First-principles data

## ZB GaAs, Mg incorporated on the Ga sublattice neighboring an As monovacancy, charge 0, atom: Mg with 3 As at 2.60 to 2.64 Å and 1 Ga at 3.15 Å, part of the defect
HSE06 ΔSCF on r2SCAN geometries results
remark: such values missed their lab check, which had only other elements; one k-point can split like atoms by about 0.3 eV; the frozen core may make Mg's shifts 10 to 20% too large
ΔE$_{B}$(Mg 2p) relative to Mg_Ga (q = -1): 1.09 eV

## bixbyite In2O3 (space group Ia-3), Hf on In's site next to Mg on In's site, charge 0, on the In site with 6 O at 2.13 to 2.23 Å and the In site with 6 O at 2.18 Å, atom: Mg with 6 O at 2.11 to 2.25 Å, part of the defect
HSE06 ΔSCF on r2SCAN geometries results
remark: such values missed their lab check, which had only other elements; the frozen core may make Mg's shifts 10 to 20% too large
ΔE$_{B}$(Mg 2p) relative to Mg_In (q = -1): 0.54 eV